Calculated properties

| Compound | Symmetry | Case | Method | Remark | Result |
|---|---|---|---|---|---|
| aluminum iron silicide AlFe<sub>2</sub>Si | Fm-3m | - | PET-OMat-S (machine-learned potential) | - | cell volume per atom 11.0 Å³ per atom |
| Ag<sub>5</sub>CuSn<sub>2</sub> intermetallic | Pmm2 | (100) plane strained biaxially by -2% | GGA-PBE | doubtful | density of states N(E) averaged over approximately E<sub>F</sub> ± 0.2 eV 0.242 states/eV per atom |
| scandium aluminum nitride ScAl<sub>2</sub>N<sub>3</sub> | P3m1 | (0001) plane strained biaxially by -1% | GGA-PBEsol | - | total (electronic + ionic) dielectric constant 10.3 |
| PbSiGe2 | Pmm2 | -1.6% uniaxial strain along [100] | GGA-PBEsol | - | longest Si bond length in the first coordination shell 2.635 angstrom; average transverse strain 0.442 % |